DFT results

formula, system, theory, remark, result
"gallium zinc oxide (amorphous, 1 Ga per 5 Zn)", "Zn atom (bonded to 4 O; 3.77 Å from the defect) at an O vacancy holding one H (charge +1; as H on metal; the missing O was bonded to 5 Zn; nearest metals Zn at 2.1 Å, Zn at 2.1 Å, Zn at 2.4 Å, Zn at 2.4 Å and Zn at 2.8 Å)", r²SCAN, such values missed their lab check; a learned potential made the glass, quadrupole coupling C_Q of ⁶⁷Zn -19.2 MHz; field-gradient asymmetry η 0.76
"gallium zinc oxide (amorphous, 1 Ga per 2 Zn)", "Zn atom (bonded to 4 O; 3.54 Å from the defect) at interstitial H (charge -1; as a hydroxyl; nearest metals Ga at 2.5 Å, Zn at 2.6 Å, Zn at 2.7 Å, Zn at 2.8 Å and Ga at 2.8 Å)", HSE06 on r2SCAN geometries, "such values missed their lab check; a learned potential made the glass; metals trap two of the electrons, and in HSE06 such forms are almost never as stable as charge +1; the sign means little, as η is near 1", quadrupole coupling C_Q of ⁶⁷Zn -18.6 MHz
"indium zinc oxide (amorphous, 1 In per 2 Zn)", "Zn atom (bonded to 3 O at 1.89 to 1.91 Å), defect-free, quenched sample 4", LAK on r2SCAN geometries, such values missed their lab check; a learned potential made the glass, quadrupole coupling C_Q of ⁶⁷Zn 53.2 MHz
"indium zinc oxide (amorphous, 1 In per 1 Zn)", "Zn atom (bonded to 4 O; 3.58 Å from the defect) at an O vacancy holding one H (charge +1; as H on metal; the missing O was bonded to 1 In and 2 Zn; nearest metals Zn at 1.7 Å, Zn at 1.9 Å, In at 2.2 Å, Zn at 3.3 Å and Zn at 3.5 Å)", HSE06 on r2SCAN geometries, such values missed their lab check; a learned potential made the glass, quadrupole coupling C_Q of ⁶⁷Zn 23.6 MHz
"indium zinc oxide (amorphous, 2 In per 1 Zn)", "Zn atom (bonded to 4 O at 1.89 to 2.00 Å), defect-free, quenched sample 7", r2SCAN with semicore states, such values missed their lab check; a learned potential made the glass, quadrupole coupling C_Q of ⁶⁷Zn 21.6 MHz
a-InGaZnO (In:Ga:Zn = 1:3:6), "Zn atom (bonded to 4 O; to 5 O without the defect; 3.13 Å from the defect) at interstitial H (charge +1; as a hydroxyl; nearest metals Ga at 2.4 Å, Zn at 2.6 Å, Zn at 2.6 Å, Ga at 2.8 Å and Zn at 3.1 Å)", r²SCAN, such values missed their lab check; a learned potential made the glass, quadrupole coupling C_Q of ⁶⁷Zn 15.2 MHz; field-gradient asymmetry η 0.79
"gallium zinc oxide (amorphous, 1 Ga per 1 Zn)", "Zn atom (bonded to 4 O; 3.91 Å from the defect) at interstitial H (charge +1; as a hydroxyl; nearest metals Ga at 2.4 Å, Zn at 2.6 Å, Ga at 3.2 Å, Zn at 3.4 Å and Zn at 3.6 Å)", r²SCAN, such values missed their lab check; a learned potential made the glass; includes a lasting rearrangement of the glass, quadrupole coupling C_Q of ⁶⁷Zn -20.3 MHz; field-gradient asymmetry η 0.45
amorphous In-Ga-Zn oxide (In:Ga:Zn = 2:1:3), "Zn atom (bonded to 4 O at 1.94 to 2.02 Å), defect-free, quenched sample 3", r2SCAN with semicore states, such values missed their lab check; a learned potential made the glass, quadrupole coupling C_Q of ⁶⁷Zn 22.4 MHz
"gallium zinc oxide (amorphous, 2 Ga per 1 Zn)", "Zn atom (bonded to 4 O; 3.34 Å from the defect) at an O vacancy (charge 0; the missing O was bonded to 2 Ga and 1 Zn; nearest metals Ga at 1.4 Å, Zn at 1.7 Å, Ga at 1.8 Å, Zn at 3.3 Å and Ga at 3.5 Å)", r²SCAN, such values missed their lab check; a learned potential made the glass, quadrupole coupling C_Q of ⁶⁷Zn 24.1 MHz; field-gradient asymmetry η 0.15
"indium zinc oxide (amorphous, 1 In per 5 Zn)", "Zn atom (bonded to 4 O at 1.89 to 2.04 Å), defect-free, quenched sample 4", r2SCAN with semicore states, "such values missed their lab check; a learned potential made the glass; the sign means little, as η is near 1", quadrupole coupling C_Q of ⁶⁷Zn 26.4 MHz
"indium zinc oxide (amorphous, 1 In per 3 Zn)", "Zn atom (bonded to 4 O; 3.12 Å from the defect) at an O vacancy holding one H (charge -1; as H on metal; the missing O was bonded to 1 In and 3 Zn; nearest metals Zn at 1.5 Å, Zn at 1.9 Å, In at 2.2 Å, Zn at 2.7 Å and Zn at 2.9 Å)", HSE06 on r2SCAN geometries, "such values missed their lab check; a learned potential made the glass; it may ionize in a larger cell; metals trap two of the electrons, and in HSE06 such forms are almost never as stable as charge +1", quadrupole coupling C_Q of ⁶⁷Zn -16.2 MHz
a-InGaZnO (In:Ga:Zn = 1:1:2), "Zn atom (bonded to 4 O; 3.70 Å from the defect) at an O vacancy (charge 0; the missing O was bonded to 1 Ga and 3 Zn; nearest metals Ga at 1.4 Å, Zn at 1.7 Å, Zn at 1.7 Å, Zn at 2.3 Å and Zn at 3.3 Å)", HSE06 on r2SCAN geometries, "such values missed their lab check; a learned potential made the glass; the sign means little, as η is near 1", quadrupole coupling C_Q of ⁶⁷Zn 11.3 MHz
a-InGaZnO (In:Ga:Zn = 1:1:4), "Zn atom (bonded to 4 O at 1.93 to 1.99 Å), defect-free, quenched sample 6", r2SCAN with semicore states, such values missed their lab check; a learned potential made the glass, quadrupole coupling C_Q of ⁶⁷Zn 12.1 MHz
a-InGaZnO (In:Ga:Zn = 1:4:1), "Zn atom (bonded to 3 O and 1 H; to 5 O without the defect; 1.71 Å from the defect) at an O vacancy holding two H (charge +2; as one H on metal and a hydroxyl; the missing O was bonded to 1 In, 1 Ga and 2 Zn; nearest metals Zn at 1.9 Å, Zn at 2.0 Å, Ga at 2.2 Å, In at 2.4 Å and Ga at 3.5 Å)", LAK on r2SCAN geometries, such values missed their lab check; a learned potential made the glass; the structure isn't a minimum in HSE06, quadrupole coupling C_Q of ⁶⁷Zn -24.6 MHz
a-InGaZnO (In:Ga:Zn = 2:1:2), "Zn atom (neighbours O at 2.03, 2.04, 2.21 and 2.40 Å; H at 1.58 Å; nearest metal Zn at 2.68 Å; 1.58 Å from the defect) at two interstitial H from a split H2 (charge 0; as one H on metal and a hydroxyl; the metals nearest to either H are Zn at 1.6 Å, In at 2.7 Å, In at 2.8 Å, Zn at 2.8 Å and In at 3.1 Å)", r²SCAN, such values missed their lab check; a learned potential made the glass, quadrupole coupling C_Q of ⁶⁷Zn -30.7 MHz; field-gradient asymmetry η 0.64